Formula  Symmetry  System  Functional  Remark  Result  measured
MgAuF5  No. 2  -  PBEsol+U  doubtful  calculated maximum gap around the Fermi energy 2.720 eV  -
wurtzite-stannite CZGS  -  Br-on-S substitution (Br(S)) (site 2 of 3), 1 out of 16  DD-RSH-CAM  -  calculated maximum gap around the Fermi energy 1.071 eV; calculated gap between the highest occupied and lowest unoccupied levels 1.071 eV; total spin magnetic moment of the cell 1 Bohr magnetons; largest atomic spin magnetic moment 0.223 Bohr magnetons  undoped Cu2ZnGeS4 (orthorhombic, Pmn21): band gap = 2.04 eV
BaMgF4  Cmc21  Zn substituting for Mg, 1 in 4  PET-OMat-S (machine-learned potential)  -  substitutional energy 3.61 eV  -
Ir5Rh4  I4/mmm  (001) surface, 5.7 Å film  OFR2  doubtful: it includes the strain energy of another functional's geometry  surface energy per unit area 2.97 J m⁻²  -
Pt4Pd4Bi  No. 139  -  BEEF-vdW  -  electronic density of states near the Fermi level (within about 0.2 eV) 1.009 states/eV per atom  -
ordered Hf0.75Ti0.25S0.5SeTe0.5  No. 8  -  PET-MAD-S 1.6 (machine-learned potential)  doubtful: it includes the strain energy of another functional's geometry  ΔHf -1.41 eV/atom  -
Mo3N2  No. 167  -  r2SCAN  -  calculated E_gap 0.00 eV  -
SrVZnF6  No. 149  neutral interstitial Cu (Cu(i)), supercell size: 27 atoms  PBEsol  doubtful  calculated maximum gap around the Fermi energy 1.362 eV  -
W2Mo8Cr  No. 12  -  LDA  -  electronic density of states near the Fermi level (within about 0.4 eV) 0.679 states/eV per atom  -
KCdBiCl6  P312  -  MACE-MPA-0 (machine-learned potential)  -  ΔHf -1.41 eV/atom  -
IrGe2  C2/m  neutral Ge vacancy (site 3 of 3), 36-atom cell, Ge-rich  PBEsol  -  defect formation enthalpy ΔHf 2.19 eV  -
SrMoF6  No. 225  neutral Sr-site vacancy (V(Sr)), 32-site supercell, all Δμ = 0 relative to the elemental phases  r2SCAN  doubtful  defect formation enthalpy ΔHf 6.92 eV  -
(010) LaPbO2Cl surface  No. 11  8.2 Å thick layer  HSE06  -  calculated Eg^dir 4.068 eV  -
Al2C  No. 194  -  HSE06  -  electronic density of states near the Fermi level (within about 0.4 eV) 0.020 states/eV per atom  -
VW2Si6  I4/mmm  (110) surface, 6.7 Å film  PBEsol  -  electronic density of states near the Fermi level (within about 0.2 eV) 0.788 states/eV per atom  -
AuSiAs  P1  neutral Si vacancy, 36-atom cell, from the pure elements  PBEsol  -  defect formation enthalpy ΔHf 2.51 eV  -
YSc3Al2N6  No. 10  neutral Al-site vacancy (V(Al)), 24-site supercell, all Δμ = 0 relative to the elemental phases  AM05  doubtful: it includes the strain energy of another functional's geometry  defect formation enthalpy ΔHf 6.64 eV  -
MoFe4Pt  No. 216  neutral Fe-on-Pt antisite defect (Fe(Pt)), 24-site supercell, all Δμ = 0 relative to the elemental phases  r2SCAN+rVV10  doubtful  defect formation enthalpy ΔHf 1.32 eV  -
(100) Cs2SnBr4I2 surface  No. 139  11.9 Å thick layer  LDA  -  ionization potential (IP) 6.17 eV  -
FrRuF6  No. 166  -  r2SCAN+SOC  -  largest atomic spin magnetic moment 2.177 Bohr magnetons; maximum absolute m_orb over all atomic sites 0.030 Bohr magnetons  -
Cd2SnBr6  C2/m  -  HISS+SOC  -  effective mass of electrons 0.58 mₑ  -
Mo2CrPdN  P4/mmm  -  PBEsol  -  magnetic moment 0.08 μB/atom  -
(100) Mg4NiO5 surface  No. 12  8.6 Å thick layer  HISS  -  ionization potential (IP) 4.41 eV  -
(110) MoAl surface  No. 227  8.7 Å thick layer  r2SCAN+D3(BJ)-ATM  -  electronic density of states near the Fermi level (within about 0.2 eV) 0.593 states/eV per atom  -